{"formula": "surface dissociation step CH₃O* + * → CH₃* + O* on Si/Ti-terminated Ti₅Si₃(0001)", "xc": "rev-vdW-DF2", "remark": "not checked against measurements; the program warned about an electronic state; an adsorbed atom has sunk below the surface", "reaction energy (each species adsorbed separately) [eV]": -2.77}